- surface reaction SiClCH₂CHCH₂_ads → CH₂CHCH₂_ads + SiCl_ads at the Ni/Si-terminated (111) surface of NiSi: optB88-vdW//rev-vdW-DF2 (remark: the same calculation in rev-vdW-DF2 missed its lab check; the surface itself rearranges) forward barrier E_a,fwd, referenced to the adsorbed reactant 0.97 eV